Computed values

According to PBEsol, SnSr₂O₄ (No. 64) ((100) biaxial strain, ε = -2%) has a lowest q = 0 optical phonon frequency ν_opt (minus sign if imaginary) of -48.74 cm⁻¹.

At the MACE-MPA-0 (machine-learned potential) level, fluorite-type NiSi₂ ((110) biaxial strain, ε = +0.75%) shows a lowest q = 0 optical phonon frequency ν_opt (minus sign if imaginary) of 254.1 cm⁻¹.

According to r²SCAN, ZnNi₄La₂Ge₃ (No. 115) (keeping the La₂Rh₄ZnGe₃ lattice) has a lowest q = 0 optical phonon frequency ν_opt (minus sign if imaginary) of 55.58 cm⁻¹.

At the HSEsol level, B33 NiTi (Cmcm) (-1.5% biaxial strain in the (001) plane, other dimensions held) shows a lowest q = 0 optical phonon frequency ν_opt (minus sign if imaginary) of 172.4 cm⁻¹.

According to HSE06, ordered AlAs₀.₂Sb₀.₈ (No. 160) has a lowest q = 0 optical phonon frequency ν_opt (minus sign if imaginary) of 41.22 cm⁻¹.

At the MACE-MPA-0+D3(BJ) (machine-learned potential) level, GaAuBe₂Se₄ (No. 121) shows a lowest q = 0 optical phonon frequency ν_opt (minus sign if imaginary) of 32.37 cm⁻¹.

At the HSE06 level, CuYP₂ (No. 119) shows a lowest q = 0 optical phonon frequency ν_opt (minus sign if imaginary) of -87.58 cm⁻¹.

At the r²SCAN level, BeCsAs (No. 194) shows a lowest q = 0 optical phonon frequency ν_opt (minus sign if imaginary) of 41.80 cm⁻¹.

At the PBEsol level, In₇NP₆ (No. 119) shows a lowest q = 0 optical phonon frequency ν_opt (minus sign if imaginary) of 40.49 cm⁻¹.

According to PBEsol, ordered W₀.₅Mo₀.₅N (No. 156) has a lowest q = 0 optical phonon frequency ν_opt (minus sign if imaginary) of 92.73 cm⁻¹, a basal-plane resistivity due to electron-phonon scattering at 300 K of 64.76 micro-ohm cm, a ρ_ph(300 K) along c of 43.55 micro-ohm cm, an EPC constant λ of 1.279 and an electron mean free path at 300 K of 1.767 nm.

At the HSE06 level, InNb₅ (No. 123) ((001) biaxial strain, ε = +3.6%) shows a lowest q = 0 optical phonon frequency ν_opt (minus sign if imaginary) of 90.07 cm⁻¹.

According to MACE-MPA-0 (machine-learned potential), AlLaLi₂O₄ (No. 121) has a lowest q = 0 optical phonon frequency ν_opt (minus sign if imaginary) of 153.4 cm⁻¹.

At the PBEsol level, Ga3AlPN3 (Pm) (-1.6% uniaxial strain along [100]) shows a lowest q = 0 optical phonon frequency ν_opt (minus sign if imaginary) of 87.72 cm⁻¹.

According to PBEsol, HgGa2Se4 (P-42m) has a lowest q = 0 optical phonon frequency ν_opt (minus sign if imaginary) of 43.29 cm⁻¹.

At the r²SCAN level, Pt₂Hf (No. 139) shows a lowest q = 0 optical phonon frequency ν_opt (minus sign if imaginary) of 84.99 cm⁻¹.

According to PBEsol, karelianite (V₂O₃) ((10-10) biaxial strain, ε_∥ = -3.6%, ε_⊥ = 0) (remark: doubtful) has a lowest q = 0 optical phonon frequency ν_opt (minus sign if imaginary) of 217.3 cm⁻¹.

At the PBEsol level, ZnAl6SnN8 (P-42m) shows a lowest q = 0 optical phonon frequency ν_opt (minus sign if imaginary) of 146.5 cm⁻¹, a mean clamped-ion dielectric constant of 5.422, a Tr(κ_L)/3 at 300 K of 56.81 W m-1 K-1, a phonon thermal conductivity perpendicular to the c-axis at 300 K of 60.11 W m-1 K-1, a c-axis lattice thermal conductivity at 300 K of 50.21 W m-1 K-1 and a Tr(κ_L)/3 at 300 K with zero isotopic mass variance of 61.24 W m-1 K-1.

According to r²SCAN, MnCaS₂O₈ (No. 12) (remark: doubtful: two programs disagree under PBEsol) has a lowest q = 0 optical phonon frequency ν_opt (minus sign if imaginary) of -40.38 cm⁻¹.

According to r²SCAN, HgRb₂Br₃Cl (No. 8) (keeping the K₂HgBr₃Cl lattice) has a lowest q = 0 optical phonon frequency ν_opt (minus sign if imaginary) of 27.96 cm⁻¹, a mean clamped-ion dielectric constant of 3.262 and a n_avg (long-wavelength limit, mean over directions) of 1.806.

At the PET-OMat-S (machine-learned potential) level, RhRu₂YB₂ (No. 65) shows a lowest q = 0 optical phonon frequency ν_opt (minus sign if imaginary) of 77.71 cm⁻¹.

At the PBEsol level, Al₅GaP₆ (No. 115) shows a lowest q = 0 optical phonon frequency ν_opt (minus sign if imaginary) of 77.08 cm⁻¹, a Tr(κ_L)/3 at 300 K of 41.80 W m-1 K-1, a phonon thermal conductivity perpendicular to the c-axis at 300 K of 47.64 W m-1 K-1, a c-axis lattice thermal conductivity at 300 K of 30.12 W m-1 K-1 and a Tr(κ_L)/3 at 300 K with zero isotopic mass variance of 42.28 W m-1 K-1.

According to BEEF-vdW, TaSiGe (P3212) has a lowest q = 0 optical phonon frequency ν_opt (minus sign if imaginary) of 87.14 cm⁻¹.

At the PBEsol level, ordered AlP₀.₅As₀.₅ (No. 156) shows a lowest q = 0 optical phonon frequency ν_opt (minus sign if imaginary) of 82.38 cm⁻¹, a Tr(κ_L)/3 at 300 K of 44.74 W m-1 K-1, a phonon thermal conductivity perpendicular to the c-axis at 300 K of 49.45 W m-1 K-1, a c-axis lattice thermal conductivity at 300 K of 35.33 W m-1 K-1 and a Tr(κ_L)/3 at 300 K with zero isotopic mass variance of 44.74 W m-1 K-1.

At the r²SCAN level, Co₄W₃Nb₂ (No. 164) shows a lowest q = 0 optical phonon frequency ν_opt (minus sign if imaginary) of 96.40 cm⁻¹.

According to GFN1-xTB (tight binding), rhombohedral Bi₂Se₃ (No. 166) (uniaxial strain ε = -1.5% along [0001]) has a lowest q = 0 optical phonon frequency ν_opt (minus sign if imaginary) of 46.60 cm⁻¹.

According to PBEsol, SrCrGe (P4/nmm) (remark: not the ground state) has a lowest q = 0 optical phonon frequency ν_opt (minus sign if imaginary) of 106.4 cm⁻¹.

At the r2SCAN+D3(BJ) level, NiSe₂ (No. 164) ((0001) biaxial strain, ε = -2.4%) shows a lowest q = 0 optical phonon frequency ν_opt (minus sign if imaginary) of 144.7 cm⁻¹.

At the r²SCAN level, CrHf₂N₃ (No. 71) ((001) biaxial strain, ε = +0.75%) shows a lowest q = 0 optical phonon frequency ν_opt (minus sign if imaginary) of 131.6 cm⁻¹.

At the PET-OMat-S (machine-learned potential) level, InCuPtTi (No. 216) (keeping the TiNiCuIn lattice) shows a lowest q = 0 optical phonon frequency ν_opt (minus sign if imaginary) of 124.5 cm⁻¹.

At the r²SCAN level, HfZnF₆ (No. 148) (keeping the ZnTiF₆ lattice) shows a lowest q = 0 optical phonon frequency ν_opt (minus sign if imaginary) of 124.2 cm⁻¹, a mean clamped-ion dielectric constant of 2.329, a n_avg (long-wavelength limit, mean over directions) of 1.526 and a Δn (n_e − n_o) of -0.001.

According to PET-OMAD-S (machine-learned potential), Cu₃TlS₂ (No. 164) has a lowest q = 0 optical phonon frequency ν_opt (minus sign if imaginary) of 37.35 cm⁻¹.

At the PBEsol level, Ga₇P₃AsSb₃ (No. 160) shows a lowest q = 0 optical phonon frequency ν_opt (minus sign if imaginary) of 30.01 cm⁻¹, a Tr(κ_L)/3 at 300 K of 13.85 W m-1 K-1, a phonon thermal conductivity perpendicular to the c-axis at 300 K of 16.20 W m-1 K-1, a c-axis lattice thermal conductivity at 300 K of 9.144 W m-1 K-1 and a Tr(κ_L)/3 at 300 K with zero isotopic mass variance of 14.10 W m-1 K-1.